crystal; space group; system; theory; result; observed
trigonal NbW3TiN5; P3m1, #156; -; PBE; volume 10.3 Å³/atom; -
tetragonal Y2O3; P-42_1c, #114; biaxially strained by +0.8% in the (110) plane; HSE06@PBE; calculated smallest direct gap 4.971 eV; unstrained Y2O3 (cubic, Ia-3): band gap 5.6 eV
orthorhombic Sr2ZrHfO6; Pmm2, #25; -; PBEsol; volume 14.0 Å³/atom; -
tetragonal TiTlAlAs2; P-4m2, #115; -; PBE; energy of formation -0.24 eV/atom; -